Computed values

AlN, Ni substitutional on Al, charge -1, spin 1, about Cs symmetry, nucleus: Al with 4 N at 1.86 to 1.90 Å, 3.04 Å from the atom with the most spin by hybrid DFT (HSE06) => quadrupole coupling constant CQ(²⁷Al) -2.42 MHz, asymmetry parameter η 0.31, Voronoi spin population of the atom 0.002 electrons, site-projected net spin of s character (PAW sphere) 0.001 electrons, integrated d spin density inside the atomic PAW sphere 0.001 electrons
sapphire (Al2O3), Ta in an interstitial position, charge 0, spin 1/2, about C1 symmetry, nucleus: Al with 6 O at 1.83 to 2.05 Å, 2.96 Å from the atom with the most spin by r²SCAN on HSE06 geometries => quadrupole coupling constant CQ(²⁷Al) -5.41 MHz, Voronoi spin population of the atom 0.004 electrons